| compound | space group | system | functional | remark | result | experiment |
|---|---|---|---|---|---|---|
| EuGa3 | Pm-3m | - | DFT-r2SCAN | - | incompressibility 57 GPa | - |
| Ti5W2Os5Si6 | #1 | - | DFT-PBE | - | calculated density 10.99 g/cm³; decomposition energy ΔEd (compound minus competing phases) 29 meV per atom; cohesive energy of the solid 6.90 eV per atom; D(EF) 0.38 per eV per atom | - |
| CsTlCl2 | #225 | - | DFT-HSE06 | - | theoretical Eg (direct) 5.21 eV | - |
| Lu2GaGe2 | #127 | - | DFT-r2SCAN | - | calculated density 9.28 g/cm³; decomposition energy ΔEd (compound minus competing phases) 46 meV per atom; cohesive energy of the solid 4.53 eV per atom; D(EF) 0.39 per eV per atom | - |
| Li2MgGeSe4 | #82 | - | HSEsol | - | theoretical Eg (direct) 3.18 eV; calculated density 3.72 g/cm³; decomposition energy ΔEd (compound minus competing phases) 5 meV per atom | Li2MgGeSe4 (orthorhombic): density = 3.686 g/cm³ (single crystal, 153 K, calculated from X-ray cell) |
| LiHoPtSn | #216 | - | DFT-PBE | 4f moments left out | magnetic moment 0.0 μB/atom | - |
| Ge4AsTe5 | #44 | - | r2SCAN+rVV10 | - | magnetic moment 0.0 μB/atom | - |
| Al(HF2)F2 | C2/m | - | DFT-r2SCAN | - | calculated density 2.66 g/cm³; cohesive energy of the solid 4.68 eV per atom | - |
| bradleyite (Na3Mg(CO3)(PO4)) | - | - | PBE0 | - | formation energy from the elements -2.3 eV per atom | - |
| Na2SrAs2 | #139 | - | DFT-r2SCAN | - | calculated density 3.70 g/cm³; decomposition energy ΔEd (compound minus competing phases) 79 meV per atom; cohesive energy of the solid 2.71 eV per atom; D(EF) 0.09 per eV per atom | - |
| thallium(I) hexafluorophosphate | #205 | - | DFT-r2SCAN | - | r2SCAN-calculated ε_inf 2.20 | - |
| MnSnF4 | #109 | - | PBE+U | - | cell volume per atom 17 A^3/atom | - |
| Mn4FeH3 | #12 | - | DFT-r2SCAN | - | formation energy from the elements 0.0 eV per atom | - |
| SbPO2F4 | #4 | - | r2SCAN+D4 | - | formation energy from the elements -2.5 eV per atom | - |
| Cs4CaCr3Br12 | #204 | - | DFT-r2SCAN | - | cell volume per atom 32 A^3/atom | - |
| Ba2La3Ti3O12 | #123 | - | DFT-PBE | - | calculated density 5.88 g/cm³; decomposition energy ΔEd (compound minus competing phases) 98 meV per atom; cohesive energy of the solid 6.62 eV per atom; D(EF) 0.14 per eV per atom | - |
| K2TaBr6 | I4/mmm | - | r2SCAN+rVV10 | - | formation energy from the elements -1.5 eV per atom | - |
| PbHfF6 | #163 | - | DFT-HSE06 | - | formation energy from the elements -3.4 eV per atom | - |
| Sr2PI | #227 | - | HSEsol | - | theoretical band gap 2.0 eV | - |
| EuPtSb | F-43m | - | DFT-r2SCAN | - | formation energy from the elements -1.0 eV per atom | - |
| potassium disulfate | #44 | - | DFT-r2SCAN | - | formation energy from the elements -1.7 eV per atom | K2S2O7 (monoclinic, C2/c): formation enthalpy = -1984.5 kJ/mol (298 K) |
| NaYSi2O4(OH)4 | #1 | - | r2SCAN+rVV10 | - | calculated density 3.34 g/cm³; decomposition energy ΔEd (compound minus competing phases) 18 meV per atom; cohesive energy of the solid 5.34 eV per atom | - |
| RbGaTe2 | #140 | - | DFT-PBE | - | theoretical band gap 0.9 eV | - |
| NaEu2Cl6 | #147 | - | DFT-r2SCAN | - | calculated density 4.21 g/cm³; cohesive energy of the solid 3.99 eV per atom; D(EF) 1.22 per eV per atom | - |
| lithium perchlorate | #216 | - | DFT-r2SCAN | - | calculated density 1.51 g/cm³; decomposition energy ΔEd (compound minus competing phases) 103 meV per atom; cohesive energy of the solid 2.98 eV per atom | LiClO4 (orthorhombic, Pnma): density = 2.428 g/cm³ |
| L12 Fe3Pt | - | non-spin-polarized | DFT-PBE | - | formation energy from the elements 0.1 eV per atom | - |
| LiV2F7 | P-1 | - | DFT-r2SCAN | - | maximum atomic magnetic moment μ_max 1.56 μ_B; saturation magnetic polarisation Js 0.43 T; ferromagnetic stabilization energy relative to the lowest competing magnetic order 1 meV per magnetic atom | - |
| Li2CoOS | #26 | - | DFT-r2SCAN | - | maximum atomic magnetic moment μ_max 2.26 μ_B; saturation magnetic polarisation Js 0.00 T; ferromagnetic stabilization energy relative to the lowest competing magnetic order -60.2 meV per magnetic atom | - |
| CaBePCl | #164 | - | DFT-r2SCAN | - | magnetic moment 0.0 μB/atom | - |
| K2PdBr5 | #123 | - | HSEsol | - | theoretical Eg (direct) 1.12 eV; calculated density 3.65 g/cm³; decomposition energy ΔEd (compound minus competing phases) 26 meV per atom | - |
| vanadium(III) oxyfluoride | #14 | - | DFT-r2SCAN | - | formation energy from the elements -2.9 eV per atom | - |
| KPb2Ta3O10 | #1 | - | DFT-r2SCAN | - | formation energy from the elements -2.6 eV per atom | - |